First-principles data

Formula	Space group	Functional	Result
HfZr4Ag	P4/mmm	DFT-r2SCAN	mean atoms-in-molecules (AIM) basin volume for Hf 25.1 Å^3; mean atoms-in-molecules (AIM) basin volume for Zr 20.8 Å^3; mean atoms-in-molecules (AIM) basin volume for Ag 23.9 Å^3
LaCu₄As₃	P4/mmm, #123	DFT-r2SCAN	interband imaginary permittivity ε″ at 0.5 eV 47; interband imaginary permittivity ε″ at 0.75 eV 36; interband imaginary permittivity ε″ at 1 eV 25; interband imaginary permittivity ε″ at 1.25 eV 21; interband imaginary permittivity ε″ at 1.5 eV 12; interband imaginary permittivity ε″ at 2 eV 9.1